First-principles data

Within r²SCAN+rVV10, GaN(0001), with NH2 on three in four of the top Ga atoms and NH3 on the rest, after adsorbing 3.8 HCl per nm² (1.05 nm² cell) (remark: a rebuilt layer, which a real surface needn't reach; from a provisional projection; the polar slab has an unscreened field) is found to have a mean ICOHP of the intact back bonds to N before the modification (surface Ga bonded to 1 Cl of the added atoms) of -5.98 eV and a mean ICOHP of the intact back bonds to N after the modification (surface Ga bonded to 1 Cl of the added atoms) of -5.87 eV. Within r²SCAN+rVV10, β-Si3N4(0001) with 6.0 F and 6.0 NH per nm², after replacing 1.3 N per nm² by 3 F each (1.50 nm² cell) (remark: a rebuilt layer, which a real surface needn't reach; from a provisional projection) is found to have a mean ICOHP of the intact back bonds to N before the modification (lifted surface Si bonded to 2 F of the added atoms) of -8.20 eV and a mean ICOHP of the intact back bonds to N after the modification (lifted surface Si bonded to 2 F of the added atoms) of -8.58 eV.